{"compound": "amorphous SiO₂ surface bearing 4.1 OH groups per nm²", "system": "reaction O-H* + Ru(chd)(CO)3 → O-Ru(CO)3(chd·H)* (Ru(chd)(CO)3 = tricarbonyl(1,3-cyclohexadiene)ruthenium) at a full inhibitor layer of bis(dimethylamino)dimethylsilane (bound by SiMe2(NMe2)2 + H* → SiC4H12N* + C2H7N; 2.1 per nm²), less one molecule per cell,, 1.45 nm² supercell, gas pressure 10 Pa", "method": "transition-state theory on HSE06-D3(BJ)//r2SCAN+rVV10", "remark": "not checked against measurements; an unconfirmed saddle; one patch of a glass that a learned potential made; the product can fall back, so it assumes a further step that takes 1 s; the reference layer relaxed to a lower form; the slab has a lower form; with estimated vibrations", "log₁₀ of the net reaction rate per surface site (s⁻¹) at 150 °C, side reactions ignored": -15.7, "log₁₀ of the net reaction rate per surface site (s⁻¹) at 250 °C, side reactions ignored": -15.6, "log₁₀ of the net reaction rate per surface site (s⁻¹) at 350 °C, side reactions ignored": -15.6}